1. interstitially dissolved H at the Σ3 (111)[1-10] symmetric tilt grain boundary in CsCl-type RuAl, 1.62 solute atoms per nm²: DFT-r2SCAN (remark: not checked against measurements) segregation energy at the most favorable site relative to the corresponding bulk RuAl site, negative if segregating -0.05 eV